Calculations on Mn on Ga's site next to Sc on Ga's site in wurtzite GaN [P63mc] (charge +1, spin 3/2, about Cs symmetry, nucleus: Ga with 4 N at 1.93 to 2.01 Å, 3.2 Å from the atom with the most spin, mean of 2 alike) with DD-PBE0 on HSE06 geometries (remark: the isotropic part lacks core polarization) yield an isotropic hyperfine parameter a(⁶⁹Ga) of 19.7 MHz and a ⁶⁹Ga anisotropic hyperfine parameter b (A∥ = a + 2b) of 1.01 MHz.